Calculated properties

r2SCAN+rVV10 gives AlCrSe₃ (P3̄m1) (remark: the magnetic order is undecided) a magnetic moment of 0.6 μB per atom.
HSE06 predicts that Li₂ZnSiS₄ (I4̄) has a magnetic moment of 0.0 μB per atom.
rev-vdW-DF2 gives KAsSeS (Cm) a magnetic moment of 0.0 μB per atom.
r2SCAN+U predicts that LiNi₂FeO₄ (I4/mmm) has a magnetic moment of 0.0 μB per atom.
r2SCAN+rVV10 gives Cs₂Sn₃Se₇ (C2) a magnetic moment of 0.0 μB per atom.
r2SCAN+rVV10 gives Tl₂BaSnS₄ (Cc) a magnetic moment of 0.0 μB per atom.
r2SCAN+rVV10 gives AgVCl₆ (Fddd) a magnetic moment of 0.0 μB per atom.
r2SCANh predicts that Ba₂SrHf₂O₇ (I4/mmm) has a magnetic moment of 0.0 μB per atom.